| Formula | Case | Theory | Remark | ΔE_ads relative to the clean surface (positive = weaker adsorption) [eV] |
|---|---|---|---|---|
| N₂H₄ adsorbed on the (101̄5) surface of ruthenium precovered with 0.6 p-cymene per nm² | 1.69 nm² cell, cymene: p-cymene | RPBE//rev-vdW-DF2 | the same calculation in rev-vdW-DF2 missed its lab check on clean surfaces; the search may have missed a lower arrangement of the layer; the clean surface's cell may differ in width | 0.24 |